Simulation summary

## platinum diselenide (0001) on a MgAs₄ (100) substrate
r2SCAN+rVV10 with HSE06 band edges results
remark: this method failed a lab check: a barrier's change between two metals on one substrate
Schottky barrier to the conduction band: 0.944 eV
Schottky barrier to the valence band: 0.459 eV

## lead fluoride (111) (fluorite type) covered by nickel (111)
r2SCAN+rVV10 with HSE06 band edges results
Schottky barrier to the conduction band: 2.31 eV